| Crystal | Symmetry | Case | Theory | Remark | on-site spring constant k$_{min}$ of aluminum in the most compliant direction [eV/Å²] | Intermediate principal value of the onsite force-constant tensor Φ$_{ii}$ of the aluminum atom [eV/Å²] | on-site force constant of Al along the stiffest direction [eV/Å²] |
|---|---|---|---|---|---|---|---|
| 4H-SiC | P6$_{3}$mc | substitutional Al impurity at the C site, 4H, Al displaced from the h C lattice site, +3 charge state, 2 unpaired electrons, looks like an interstitial adjacent to a vacancy | hybrid DFT (HSE06) | its small supercell probably lowers the symmetry; from a small supercell, whose images affect the defect strongly | 13.1 | 22.0 | 22.2 |